DFT results

PBEsol gives orthorhombic TaAl2 (space group Pnma) a formation energy of -0.3 eV per atom. PBEsol predicts that tetragonal Li5PSe (space group P4/mmm) has a bulk elastic modulus of 40 GPa. PBEsol gives Heusler MnPd2In (+3% biaxial strain in (001), no Poisson relaxation) a magnetic moment of 1.1 μ_B/atom. HSE06 predicts that BaPdZn3 (space group Pm-3m) has a bulk elastic modulus of 54 GPa. PET-MAD-S 1.6 (machine-learned potential) predicts that monoclinic Sc6BC (space group P2/m) (biaxial ε∥ = -1.6%, (001) plane) has a cell volume per atom of 20 Å³ per atom. r2SCAN gives trigonal CaYAu2Sn2 (space group P-3m1) a density of states within about 0.2 eV of the Fermi energy of 0.448 states/eV per atom. LAK gives rhombohedral Ag6Sn (space group R-3m) a density of states within about 0.2 eV of the Fermi energy of 0.251 states/eV per atom. TM gives rhombohedral Sc4PtAu2Ga (space group R-3m) a calculated bandgap of 0.0 eV. MACE-MPA-0 (machine-learned potential) gives cubic Sr4SO3 (space group P-43m) a longitudinal wave speed cL in a polycrystal of 3.891 km s⁻¹, an aggregate shear-wave velocity VS of 1.209 km s⁻¹ and a ΘD (elastic) of 139.5 K. SevenNet-0 (machine-learned potential) gives RbMnC3N3 (space group Fm-3m) a shear modulus (VRH average) of 7.43 GPa, an E_Hill of 21.41 GPa, an elastic stiffness c11 of 89.87 GPa, an elastic stiffness c12 of 44.27 GPa, an elastic stiffness c44 of 2.68 GPa and a VRH Poisson's ratio of 0.440. WC gives orthorhombic Ni4TiSi3 (space group Cmm2) (remark: doubtful: it includes the strain energy of another functional's geometry) a formation energy of -0.5 eV per atom. r2SCAN predicts that monoclinic Sr2TeSeV4O16 (space group C2/m) (under an applied pressure of 1.5 GPa) has a longest O bond length in the first coordination shell of 1.759 angstrom and a change in cell volume of -3.364 %.